First-principles data

r2SCAN+rVV10 run on bare Ir(111), surface Ir atom (bonded to 9 Ir, and to W of the adsorbate; level with the adsorbate-free surface's top heavy atom) beside intact adsorbed WCl5, coverage 0.98 per nm² finished: shortest bond length Ir-Ir = 2.68 Å, longest bond length Ir-Ir = 2.81 Å, bond length Ir-W (to the adsorbate) = 2.48 Å